First-principles data

- monoclinic AlGePSr2(010) slab [P21/m], 8.5 Å film: LDA electron affinity (EA) 2.35 eV
- orthorhombic intermetallic PtNi2Al3 [Pmmm]: HISS electronic density of states near the Fermi level (within about 0.4 eV) 0.279 states/eV per atom
- tetragonal intermetallic Ca3Mg4Sc(110) slab [P4/mmm], 5.3 Å film: r2SCAN (remark: doubtful) electronic density of states near the Fermi level (within about 0.2 eV) 0.989 states/eV per atom
- monoclinic intermetallic Y3Zn2Al7 [C2/m]: HSE06 electronic density of states near the Fermi level (within about 0.4 eV) 0.294 states/eV per atom
- trigonal Pt5S5Se4Te [P3m1], neutral vacant S site (site 5 of 5), 45-atom cell: TM electronic density of states near the Fermi level (within about 0.4 eV) 0.268 states/eV per atom
- Ta3WRu2, (101) film, about 9 Å thick ({310} on the underlying cubic axes), with Pt for the outermost Ru: optB88-vdW electronic density of states near the Fermi level (within about 0.2 eV) 0.840 states/eV per atom
- cubic scandium carbide (Sc4C3) [I-43d], Sc-site Te, 1 in 16: SevenNet-0 (machine-learned potential) energy of substitution 2.43 eV
- tetragonal zirconium titanium niobium nitride (Zr2TiNbN4) [P4mm], N-site O (next to 4 Nb, 1 Ti and 1 Zr), 1 in 16: r2SCAN a-axis lattice constant 3.167 Å, c-axis length 8.935 Å, average of the 6 shortest interatomic distances from the doping site 2.313 Å, relative change in mean atomic volume 0.223 %